DFT results

## HfRu (100) (Pm-3m) on an AgLaOS (001) (P4/nmm) substrate
r2SCAN+rVV10 with HSE06 band edges results
remark: this method failed a lab check: a barrier's change between two metals on one substrate
electron Schottky barrier: -0.01 eV
hole Schottky barrier: 2.40 eV

## crystalline Nb3Mo/amorphous Al2O3 stack
r2SCAN with HSE06 band edges results
remark: a learned potential made the glass; doubtful
hole Schottky barrier: 4.28 eV